{"formula": "a-Si3N4 with 4.3 NH2/nm² and 4.3 NH/nm²", "case": "reaction [C8H17O3P]H* + HfCl4 → [C8H17O3P]HfCl3* + HCl at a full inhibitor layer of octylphosphonic acid (bound by OctPO3H2 + NH2* → PC8H18O3* + NH3; 4.3 per nm²), simulation cell cross-section 1.16 nm²", "xc": "HSE06-D3(BJ)//r2SCAN+rVV10", "remark": "not checked against measurements; a chelated product may be lower; its edge-sharing tetrahedra may be unusually reactive; one patch of a glass that a learned potential made; the slab has a lower form", "net reaction energy with reactants and products at infinite separation [eV]": 0.48}
{"formula": "bare Pt(111)", "case": "reaction [C5H4N]* + MoCl5 → Cl* + [C5H4N]MoCl4* at a full inhibitor layer of pyridine (bound by pyridine → C5H4N* + ½ H2; 4.2 per nm²), 1.67 nm² cell", "xc": "optB88-vdW//r2SCAN+rVV10", "remark": "not checked against measurements", "ΔE_rxn (separated reactants → adsorbed products) [eV]": -0.44}
{"formula": "a-HfO2 slab with 6.7 surface OH per nm²", "case": "reaction [C4H9S]* + LaCp3 → C5H5* + [C4H9S]La(C5H5)2 (LaCp3 = tris(cyclopentadienyl)lanthanum) at a full inhibitor layer of butanethiol (bound by BuSH + OH* → C4H9S* + H2O; 3.3 per nm²), less one molecule per cell,, simulation cell cross-section 1.19 nm²", "xc": "ωB97M-V//r2SCAN+rVV10", "remark": "not checked against measurements; one patch of a glass that a learned potential made", "net reaction energy with reactants and products at infinite separation [eV]": 2.20}
{"formula": "clean (0001) facet of Ru", "case": "reaction RuO4 → RuO4* (between the inhibitors) at a full inhibitor layer of 1-octanethiol (bound by OctSH → C8H17S* + ½ H2; 5.7 per nm²), simulation cell cross-section 1.57 nm²", "xc": "r2SCAN+rVV10", "remark": "not checked against measurements; the inhibitors move aside, over an unknown barrier", "ΔE_rxn (separated reactants → adsorbed products) [eV]": -2.37}
{"formula": "alpha-cristobalite SiO2(101) with 4.9 surface NH2 sites/nm²", "case": "reaction N-H* + HfCp(NMe2)3 → N-Hf(NMe2)3* + CpH (HfCp(NMe2)3 = (cyclopentadienyl)tris(dimethylamido)hafnium), simulation cell cross-section 1.63 nm²", "xc": "rev-vdW-DF2//r2SCAN+rVV10", "remark": "not checked against measurements; the slab has a lower form; the surface is metastable, as it has a lower form", "ΔE_rxn (separated reactants → adsorbed products) [eV]": -0.21, "net reaction energy with reactants and products at infinite separation [eV]": 0.16, "product desorption energy [eV]": 0.37}
{"formula": "clean (110) facet of W", "case": "reaction [C4H9O3P]H* + MoF6 → [C4H9O3P]MoF5* + HF at a full inhibitor layer of butylphosphonic acid (bound by BuPO3H2 → PC4H10O3* + ½ H2; 5.4 per nm²), less one molecule per cell,, simulation cell cross-section 1.48 nm²", "xc": "rev-vdW-DF2//r2SCAN+rVV10", "remark": "not checked against measurements; the reference layer relaxed to a lower form", "net reaction energy with reactants and products at infinite separation [eV]": -2.14}
{"formula": "θ-phase TaN(0001) capped by one monolayer of NH in the next N positions", "case": "reaction N-H* + MoO2Cl2 → N-MoO2Cl* + HCl, simulation cell cross-section 0.89 nm²", "xc": "r2SCAN+rVV10", "remark": "not checked against measurements; a structure isn't fully relaxed", "ΔE_rxn (separated reactants → adsorbed products) [eV]": -1.34, "net reaction energy with reactants and products at infinite separation [eV]": -1.02, "product desorption energy [eV]": 0.32}
{"formula": "clean TiN (100) facet", "case": "reaction [C8H17S]* + MoO2Cl2 → Cl* + [C8H17S]MoO2Cl at a full inhibitor layer of 1-octanethiol (bound by OctSH → C8H17S* + ½ H2; 5.6 per nm²), simulation cell cross-section 1.78 nm²", "xc": "optB88-vdW//r2SCAN+rVV10", "remark": "not checked against measurements", "net reaction energy with reactants and products at infinite separation [eV]": 1.96}
{"formula": "clean (111) facet of Cu", "case": "reaction SiMe2Cl2 → C2H5Cl2Si* + H* (by C-H scission; SiMe2Cl2 = dichlorodimethylsilane), simulation cell cross-section 0.88 nm²", "xc": "rev-vdW-DF2//r2SCAN+rVV10", "remark": "not checked against measurements", "E(adsorbed products) − E(separated reactants), with the surface annealed [eV]": 0.22}
{"formula": "hydroxylated (-111) surface of monoclinic ZrO2, with 4.5 bridging OH groups per nm²", "case": "reaction MoO2(acac)2 → MoO2(acac)* + acac* (MoO2(acac)2 = bis(acetylacetonato)dioxomolybdenum), simulation cell cross-section 1.33 nm²", "xc": "optB88-vdW//r2SCAN+rVV10", "remark": "not checked against measurements; other bonds change too", "E(adsorbed products) − E(separated reactants), with the surface annealed [eV]": -3.00}
{"formula": "clean germanium (100) surface with p(2×2) ordering of buckled dimers", "case": "reaction Ge2H6 → GeH3* + GeH3*, simulation cell cross-section 1.28 nm²", "xc": "r2SCAN+rVV10", "remark": "not checked against measurements", "ΔE_rxn (separated reactants → adsorbed products) [eV]": -1.98}
{"formula": "Si(100) (2×1) reconstructed surface with every dimer atom capped by one H", "case": "reaction Ru(acac)2(CO)2 → Ru(acac)(CO)2* + acac* (opening one of the surface's Si-Si bonds; Ru(acac)2(CO)2 = bis(acetylacetonato)dicarbonylruthenium), simulation cell cross-section 2.36 nm²", "xc": "HSE06-D3(BJ)//r2SCAN+rVV10", "remark": "not checked against measurements; other bonds change too", "ΔE_rxn (separated reactants → adsorbed products) [eV]": 0.19}
{"formula": "clean (0001) facet of Co", "case": "reaction MoO2Cl2 → MoOCl2* + O* at a full inhibitor layer of butylphosphonic acid (bound by BuPO3H2 → PC4H10O3* + ½ H2; 5.4 per nm²), less one molecule per cell,, simulation cell cross-section 1.47 nm²", "xc": "optB88-vdW//r2SCAN+rVV10", "remark": "not checked against measurements; the inhibitors move aside, over an unknown barrier", "ΔE_rxn (separated reactants → adsorbed products) [eV]": -0.78}
{"formula": "bare Mo(110)", "case": "reaction [C5H14NSi]* + Ta(NtBu)(NMe2)3 → NMe2* + [C5H14NSi]Ta(NtBu)(NMe2)2* (Ta(NtBu)(NMe2)3 = (tert-butylimido)tris(dimethylamido)tantalum) at a full inhibitor layer of (dimethylamino)trimethylsilane (bound by SiMe3(NMe2) → SiC5H14N* + ½ H2; 2.0 per nm²), 1.54 nm² cell", "xc": "optB88-vdW//r2SCAN+rVV10", "remark": "not checked against measurements", "ΔE_rxn (separated reactants → adsorbed products) [eV]": -0.03}
{"formula": "bare TiC(100)", "case": "reaction Hf(NMe2)4 → Hf(NMe2)3* + NMe2* (Hf(NMe2)4 = tetrakis(dimethylamido)hafnium), 1.21 nm² cell", "xc": "rev-vdW-DF2//r2SCAN+rVV10", "remark": "not checked against measurements", "E(adsorbed products) − E(separated reactants), with the surface annealed [eV]": -2.02}
{"formula": "(0001) facet of hexagonal La2O3 bearing 10.0 hydroxyl (OH) groups per square nanometer", "case": "reaction O-H* + Ru(EtCp)2 → O-Ru(EtCp)* + EtCpH (Ru(EtCp)2 = bis(ethylcyclopentadienyl)ruthenium) at a full inhibitor layer of aniline (bound by aniline + OH* → C6H6N* + H2O; 3.3 per nm²), less one molecule per cell,, simulation cell cross-section 1.20 nm²", "xc": "optB88-vdW//r2SCAN+rVV10", "remark": "not checked against measurements; other bonds change too; the slab has a lower form; the surface has many forms, and lower ones may exist", "ΔE_rxn (separated reactants → adsorbed products) [eV]": 1.04, "net reaction energy with reactants and products at infinite separation [eV]": 1.47}
{"formula": "amorphous MoO3 with 4.1 OH per nm² (a model of molybdenum's native oxide)", "case": "reaction O-H* + Hf(MeCp)2Me2 → O-Hf(MeCp)2Me* + CH4 (Hf(MeCp)2Me2 = dimethylbis(methylcyclopentadienyl)hafnium), 1.46 nm² cell", "xc": "rev-vdW-DF2//r2SCAN+rVV10", "remark": "not checked against measurements; one patch of a glass that a learned potential made", "net reaction energy with reactants and products at infinite separation [eV]": -2.80}
{"formula": "(2×1)-reconstructed Si0.5Ge0.5(100) with each dimer atom capped by one H", "case": "reaction Si3H8 → SiH(SiH3)2* + H* (opening one of the surface's Si-Ge bonds), simulation cell cross-section 1.22 nm²", "xc": "HSE06-D3(BJ)//r2SCAN+rVV10", "remark": "not checked against measurements; one random arrangement of the alloy", "ΔE_rxn (separated reactants → adsorbed products) [eV]": -0.68}
{"formula": "wurtzite-type CoO(0001) surface with a bridging OH coverage of 5.7 nm⁻² (model of the native oxide of Co)", "case": "reaction C3H9OSi* + H* → C3H10OSi at a full inhibitor layer of (dimethylamino)trimethylsilane (bound by SiMe3(NMe2) + H* → SiC3H9* + C2H7N; 2.8 per nm²), simulation cell cross-section 1.40 nm²", "xc": "HSE06-D3(BJ)//r2SCAN+rVV10", "remark": "r2SCAN+rVV10 missed its lab check on layers' densities and losses", "heat of reaction at the DFT energy level (ΔE), to adsorbed products [eV]": 1.53, "energy change of reaction, with the gaseous product released from the surface [eV]": 2.90, "product desorption energy [eV]": 1.37}
{"formula": "amorphous Al2O3 with 7.2 OH per nm²", "case": "reaction SiH3Cl → SiH3* + Cl* (with one of the surface's OH pulled off it and onto the Si in the product's settled form, so that the unit has no bond to the surface), 1.11 nm² cell", "xc": "r2SCAN+rVV10", "remark": "not checked against measurements; a product has no bond to the surface, and might desorb; one patch of a glass that a learned potential made; the slab has a lower form", "E(adsorbed products) − E(separated reactants), with the surface annealed [eV]": -1.07}
{"formula": "4H-SiC(0001) with 1 ML of H (one atop each surface Si)", "case": "reaction Si-H* + HfCp(NMe2)3 → Si-NMe2* + HfH(C5H5)(NMe2)2 (HfCp(NMe2)3 = (cyclopentadienyl)tris(dimethylamido)hafnium), simulation cell cross-section 0.98 nm²", "xc": "HSE06-D3(BJ)//r2SCAN+rVV10", "remark": "not checked against measurements; on the hexagonally stacked one of this polytype's two terraces", "ΔE_rxn (separated reactants → adsorbed products) [eV]": -0.24, "net reaction energy with reactants and products at infinite separation [eV]": 0.60, "product desorption energy [eV]": 0.84}
{"formula": "disordered RuO2 layer on Ru(0001), with 3.8 OH per nm² (a model of ruthenium's native oxide)", "case": "reaction C3H9OSi* + H* → C3H10OSi at a full inhibitor layer of (dimethylamino)trimethylsilane (bound by SiMe3(NMe2) + H* → SiC3H9* + C2H7N; 2.5 per nm²), simulation cell cross-section 1.57 nm²", "xc": "r2SCAN+rVV10", "remark": "this method missed its lab check on layers' densities and losses; one patch of a glass that a learned potential made", "energy change of reaction, with the gaseous product released from the surface [eV]": 2.06}
{"formula": "amorphous TiO2 with 4.1 OH per nm² after the reaction O-H* + Ru(C6H6)(chd) → O-Ru(C6H6)(chd·H)*", "case": "reaction Ru(C6H6)(chd·H)* + H2 → RuH(C6H6)* + chd·H2, simulation cell cross-section 1.46 nm²", "xc": "rev-vdW-DF2//r2SCAN+rVV10", "remark": "not checked against measurements; one patch of a glass that a learned potential made", "ΔE_rxn (separated reactants → adsorbed products) [eV]": 0.49, "net reaction energy with reactants and products at infinite separation [eV]": 1.03, "product desorption energy [eV]": 0.54}
{"formula": "pristine C54-TiSi2(001)", "case": "reaction C2H5O* → C2H4O + H* at a full inhibitor layer of ethanol (bound by EtOH → C2H5O* + H*; 5.1 per nm²), simulation cell cross-section 1.57 nm²", "xc": "RPBE//r2SCAN+rVV10", "remark": "r2SCAN+rVV10 missed its lab check on layers' densities and losses; the slab has a lower form", "heat of reaction at the DFT energy level (ΔE), to adsorbed products [eV]": 1.98, "energy change of reaction, with the gaseous product released from the surface [eV]": 1.44, "product desorption energy [eV]": -0.54}
{"formula": "bare W-terminated (0001) WC", "case": "reaction Hf(NMe2)4 → C8H23HfN4* + H* (by C-H scission; Hf(NMe2)4 = tetrakis(dimethylamido)hafnium) at a full inhibitor layer of (dimethylamino)trimethylsilane (bound by SiMe3(NMe2) → SiC4H12N* + CH3*; 1.1 per nm²), simulation cell cross-section 0.88 nm²", "xc": "rev-vdW-DF2//r2SCAN+rVV10", "remark": "not checked against measurements; other bonds change too", "ΔE_rxn (separated reactants → adsorbed products) [eV]": -1.15}